{"formula": "rhombohedral Ca2IrZn3", "sg": "R-3m, No. 166", "xc": "DFT-r2SCAN", "CIELAB lightness": 82, "CIELAB a*": 1, "color parameter b*": 8, "CIELAB chroma C*": 8}
{"formula": "monoclinic La4RhPTe2", "sg": "P2/m, No. 10", "xc": "r2SCAN+rVV10", "CIELAB lightness": 66, "CIELAB a*": 0.00, "color parameter b*": -1, "CIELAB chroma C*": 1}
{"formula": "orthorhombic CaIrGaAl3", "sg": "Pmma, No. 51", "xc": "DFT-r2SCAN", "CIELAB lightness": 79, "CIELAB a*": -1, "color parameter b*": -2, "CIELAB chroma C*": 2}
{"formula": "YBi", "sg": "P63/mmc", "xc": "r2SCAN+rVV10", "CIELAB lightness": 70, "CIELAB a*": 0.00, "color parameter b*": -3, "CIELAB chroma C*": 3}
{"formula": "tetragonal YPt2GeSi", "sg": "P4/nmm, No. 129", "xc": "DFT-r2SCAN", "CIELAB lightness": 70, "CIELAB a*": 2, "color parameter b*": 3, "CIELAB chroma C*": 4}
{"formula": "ScTiSnN", "sg": "P63mc", "xc": "DFT-r2SCAN", "CIELAB lightness": 76, "CIELAB a*": 0.00, "color parameter b*": 1, "CIELAB chroma C*": 1}
{"formula": "orthorhombic TlCuZrTeS2", "sg": "Cmcm, No. 63", "xc": "r2SCAN+rVV10", "CIELAB lightness": 68, "CIELAB a*": -2, "color parameter b*": 3, "CIELAB chroma C*": 3}
{"formula": "tetragonal Ca5In2Sn", "sg": "I4/mcm, No. 140", "xc": "DFT-r2SCAN", "CIELAB lightness": 79, "CIELAB a*": -4, "color parameter b*": 1, "CIELAB chroma C*": 4}
{"formula": "monoclinic TiNbSe4", "sg": "C2/m, No. 12", "xc": "r2SCAN+rVV10", "CIELAB lightness": 63, "CIELAB a*": 11, "color parameter b*": 9, "CIELAB chroma C*": 14}
{"formula": "monoclinic HfTiC", "sg": "C2/m, No. 12", "xc": "DFT-r2SCAN", "CIELAB lightness": 73, "CIELAB a*": 1, "color parameter b*": 8, "CIELAB chroma C*": 8}
{"formula": "cubic Pd6Bi2P", "sg": "Fm-3m, No. 225", "xc": "DFT-r2SCAN", "CIELAB lightness": 82, "CIELAB a*": 0.00, "color parameter b*": 0.00, "CIELAB chroma C*": 1}
{"formula": "orthorhombic Y2AuSi", "sg": "Amm2, No. 38", "xc": "DFT-r2SCAN", "CIELAB lightness": 76, "CIELAB a*": 0.00, "color parameter b*": 2, "CIELAB chroma C*": 2}
{"formula": "tetragonal LaRuPdGe2", "sg": "I-4m2, No. 119", "xc": "DFT-r2SCAN", "CIELAB lightness": 74, "CIELAB a*": 3, "color parameter b*": 6, "CIELAB chroma C*": 7}
{"formula": "rhombohedral SrPdAgIn", "sg": "R3m, No. 160", "xc": "DFT-r2SCAN", "CIELAB lightness": 82, "CIELAB a*": 0.00, "color parameter b*": 20, "CIELAB chroma C*": 20}
{"formula": "MgNiIrAl", "sg": "F-43m", "xc": "DFT-r2SCAN", "CIELAB lightness": 80, "CIELAB a*": 2, "color parameter b*": 6, "CIELAB chroma C*": 6}
{"formula": "monoclinic Ag8In2Sn", "sg": "C2/m, No. 12", "xc": "DFT-r2SCAN", "CIELAB lightness": 89, "CIELAB a*": 0.00, "color parameter b*": 4, "CIELAB chroma C*": 4}